| formula | symmetry | system | method | remark | ionisation energy [eV] |
|---|---|---|---|---|---|
| Hf2S3Te | Pm | sheet, 1 layer | HLE17 | doubtful | 6.4 |
| BeZnSn2As4(100) surface | I-4 | 14.3 Å film | GGA-PBEsol | - | 4.9 |
| CdSiPAs | Cc | (010) surface, 4.1 Å film | PBEsol+D3 | - | 5.6 |
| BiSbS2I2 | Pmn21 | two-dimensional structure, 1 layer | DFT-LDA | doubtful: the k-points may have missed a band edge, or a crossing of bands | 5.7 |
| ordered Mg0.25Zn0.75Se0.75Te0.25(11-20) surface | P3m1 | 8.2 Å film | HSE | - | 6.1 |
| Cd2ZnS2Te | Cm | (010) surface, 4.1 Å film | HSE | - | 6.4 |
| ScTlGeCl6(11-20) surface | P312 | 6.7 Å film | DFT-LDA | - | 7.1 |
| C3NH5Br | P-1 | sheet, 1 layer | r2SCAN+D3(BJ) | - | 7.1 |
| K2NiO2(110) surface | I4/mmm | 5.5 Å film | r2SCAN+rVV10 | - | 4.3 |
| indium sulfide (In2S3) | Imm2 | (100)-oriented surface, 11.8 Å film | HISS | - | 7.6 |
| ordered Sn0.5Ge0.5Se | P21/m | two-dimensional structure, 2 layers | rVV10 | - | 4.7 |
| ordered Hg0.8Zn0.2Se0.4Te0.6(100) surface | Imm2 | 8.9 Å film | HSE | - | 5.5 |
| LaSO | Cmce | (110) surface, 5.4 Å film | PBEsol+D3(BJ) | - | 3.9 |
| LaTeO4F(110) surface | C2/m | 11.8 Å film | SG4 | - | 8.5 |
| Tl2SeI4 | I4/mmm | (101) surface, 11.7 Å film | r2SCAN+SOC | - | 5.4 |
| Sc3AsTe3(010) surface | P21/m | 7.9 Å film | GGA-PBEsol | - | 4.9 |